## a-In–Ga–Zn–O with cation ratio In:Ga:Zn = 1:3:6, O atom (neighbours Ga at 1.88 Å (which has 5 O), Zn at 1.88 Å (4 O), Zn at 1.92 Å (4 O); 3.15 Å from the defect) at interstitial H (charge -1; as H on metal; nearest metals Zn at 1.6 Å, Zn at 1.9 Å, Zn at 2.7 Å, Ga at 2.9 Å and Zn at 3.3 Å)
HSE06 ΔSCF on r2SCAN geometries results
remark: not checked against measurements; a learned potential made the glass; usually not the lowest form at this charge; includes a lasting rearrangement of the glass; without the cell's charged background, about 0.2 eV higher per unit of positive charge
core-electron binding energy shift ΔCEBE of O 1s from the O mean in the defect-free film: -0.44 eV

## bare GaN (10-10) substrate, O atom (bonded to O, and to N of the surface) of intact adsorbed O3, adsorbate coverage of 1.01 per nm²
r2SCAN ΔSCF on r2SCAN+rVV10 geometries results
remark: not checked against measurements; at best metastable, as a reacted form is lower; less sure, as electrons probably drifted into a level that the hole pulls down
O 1s core-level shift with respect to O bound to another O in gaseous O3: -3.81 eV
final-state contribution ΔE_final to the O 1s BE shift from O bonded to a neighboring O in gaseous O3: -2.94 eV

## amorphous gallium zinc oxide with an atomic Ga:Zn ratio of 5:1, O atom (neighbours Ga at 1.88 Å (which has 5 O), Ga at 1.88 Å (5 O), Ga at 1.93 Å (5 O); 3.79 Å from the defect) at interstitial H (charge -1; as H on metal; nearest metals Ga at 1.6 Å, Ga at 2.1 Å, Ga at 2.5 Å, Ga at 3.0 Å and Ga at 3.7 Å)
r2SCAN ΔSCF results
remark: not checked against measurements; a learned potential made the glass; usually not the lowest form at this charge; includes a lasting rearrangement of the glass; without the cell's charged background, about 0.2 eV higher per unit of positive charge
core-electron binding energy shift ΔCEBE of O 1s from the O mean in the defect-free film: -0.92 eV

## amorphous indium zinc oxide with an atomic In:Zn ratio of 1:5, O atom (of a hydroxyl; neighbours Zn at 1.97 Å (which has 4 O), Zn at 2.09 Å (4 O), Zn at 2.22 Å (5 O); H at 0.993 Å; 0.99 Å from the defect) at interstitial H (charge +1; as a hydroxyl; nearest metals Zn at 2.3 Å, Zn at 2.4 Å, Zn at 2.5 Å, Zn at 2.5 Å and Zn at 2.8 Å)
r2SCAN ΔSCF results
remark: a learned potential made the glass; without the cell's charged background, about 0.2 eV higher per unit of positive charge
core-electron binding energy shift ΔCEBE of O 1s from the O mean in the defect-free film: 1.44 eV

## HfO2 (monoclinic, (001) orientation) on SiO2 (amorphous), O atom (bonded to 1 Si at 1.62 Å and 2 Hf at 2.08 to 2.48 Å; 2.8 Å from the defect's centre; 0.2 Å into the monoclinic HfO2 from the interface) at an O vacancy (charge 0; 0.6 Å into the amorphous SiO2 from the interface) in a stack
PBEsol ΔSCF on HSE06 geometries results
remark: atoms' shifts narrowly missed their lab check; one small model of the interface
O 1s core-level shift relative to the mean binding energy inside the defect-free monoclinic HfO2: 0.37 eV
O 1s core-level shift in the initial-state approximation, referenced to the average over interior sites of defect-free m-HfO2: -0.17 eV
final-state relaxation contribution to the O 1s BE shift relative to the average for atoms inside pristine monoclinic HfO2: 0.54 eV

## a-InGaZnO4 with OH coverage of 6.9 nm⁻², O atom (in C2H7O3Sn; bonded to H and Sn) of the adsorbed product of the step O-Sn(OMe)3* + H2O → O-Sn(OH)(OMe)2* + MeOH (earlier: Sn(OMe)4 monomer binds at O-H and loses OMe as MeOH), adsorbate coverage of 0.86 per nm²
HSE06 ΔSCF on r2SCAN+rVV10 geometries results
remark: not checked against measurements; one small patch, and a learned potential made the glass; the surface is metastable, as it has a lower form; the product may have lower forms
E_B(O 1s) − E_B(O 1s of O bonded to 2 H in gas-phase H2O): -3.06 eV

## SiO2 on Si(110), O atom (bonded to 2 Si at 1.62 to 1.66 Å with an angle of 136°; 5.9 Å from the defect's centre; 0.2 Å into the amorphous SiO2 from the interface) at interstitial H (charge -1; 0.3 Å into the Si from the interface) in a stack
PBEsol ΔSCF on HSE06 geometries results
remark: atoms' shifts narrowly missed their lab check; one small model of the interface
O 1s binding energy shift relative to the average inside the defect-free amorphous SiO2: -1.27 eV
O 1s initial-state shift with respect to the average binding energy in the interior of the amorphous SiO2 without the defect: -0.19 eV
core-hole screening part of the oxygen 1s XPS peak shift from the mean position inside the defect-free amorphous SiO2 layer: -1.08 eV

## Ru(0001)/a-SiO2/Ru(0001) MIM structure with 1.1 added oxygen atoms per nm², O atom (bonded to 1 Si at 1.61 Å and 1 Ru at 2.04 Å with an angle of 146°; 2.1 Å from the defect's centre; 2.0 Å into the amorphous SiO2 from the electrode's outer plane) at an O vacancy (3.8 Å into the amorphous SiO2 from the electrode's outer plane) in a stack
PBEsol ΔSCF on r2SCAN geometries results
remark: atoms' shifts narrowly missed their lab check; one small model of the interface; the shift's zero is unsure by a few tenths of an eV
O 1s XPS chemical shift from the mean binding energy 3–5.5 Å from the metal electrode in defect-free amorphous SiO2: -2.26 eV
O 1s initial-state BE shift relative to the average for atoms between 3 and 5.5 Å from the metal in pristine amorphous SiO2: -0.40 eV
final-state component of the O 1s CLS vs. the mean line in defect-free a-SiO2 at 3–5.5 Å from the metal: -1.86 eV

## Hf0.5Zr0.5O2/SiO2/(001) Si heterostructure, O atom (bonded to 1 Si at 1.63 Å and 1 Hf at 1.97 Å with an angle of 142°; 0.8 Å from the defect's centre; 0.8 Å into the amorphous SiO2 from the SiO2/Hf0.5Zr0.5O2 interface nearest the channel's lower face) at an O vacancy (charge 0; 0.8 Å into the amorphous SiO2 from the SiO2/Hf0.5Zr0.5O2 interface nearest the channel's lower face) in a stack
HSE06 ΔSCF results
remark: atoms' shifts narrowly missed their lab check; one small model of the interface; atoms move off their sites
O 1s XPS chemical shift from the mean line inside the amorphous SiO2 on the top face of the channel in the defect-free stack: -1.04 eV

## slab of GaN with SiO2-covered polar faces, O atom (bonded to 3 Si at 1.74 to 1.97 Å; 2.3 Å from the defect's centre; 1.4 Å into the amorphous SiO2 from the interface at the N face (000-1) of GaN) at an O vacancy (charge 0; 2.7 Å into the amorphous SiO2 from the interface at the N face (000-1) of GaN) in a stack
PBEsol ΔSCF on HSE06 geometries results
remark: atoms' shifts narrowly missed their lab check; one small model of the interface
ΔBE (O 1s, same atom, with defect minus without): 1.14 eV
initial-state contribution to the O 1s core-level shift relative to the same atom without the defect: 1.60 eV
core-hole screening contribution to the O 1s shift with respect to the same atom in the absence of the defect: -0.46 eV

## bilayer of a-HfO2 on top of a-In2O3, O atom (bonded to 1 O at 1.45 Å, 1 Hf at 2.11 Å and 1 In at 2.17 Å; 4.5 Å from the defect's centre; 0.2 Å into the amorphous In2O3 from the interface) at Al on In's site with added H (charge +3; 4.1 Å into the amorphous In2O3 from the interface) in a stack
PBEsol ΔSCF on HSE06 geometries results
remark: atoms' shifts narrowly missed their lab check; one small model of the interface; includes a wider rearrangement of the stack
ΔBE (O 1s, same atom, with defect minus without): 2.87 eV
initial-state contribution to the O 1s core-level shift relative to the same atom without the defect: 2.73 eV
core-hole screening contribution to the O 1s shift with respect to the same atom in the absence of the defect: 0.14 eV

## amorphous gallium zinc oxide with an atomic Ga:Zn ratio of 1:1, O atom (of a hydroxyl; neighbours Ga at 1.93 Å (which has 5 O), Zn at 1.98 Å (4 O), Zn at 2.31 Å (5 O); H at 0.972 Å; 0.97 Å from the defect) at interstitial H (charge -1; as a hydroxyl; nearest metals Zn at 2.4 Å, Ga at 2.4 Å, Zn at 2.4 Å, Zn at 2.6 Å and Ga at 3.2 Å)
LAK ΔSCF on r2SCAN geometries results
remark: a learned potential made the glass; metals trap two of the electrons; includes a lasting rearrangement of the glass; without the cell's charged background, about 0.2 eV higher per unit of positive charge
core-electron binding energy shift ΔCEBE of O 1s from the O mean in the defect-free film: 1.75 eV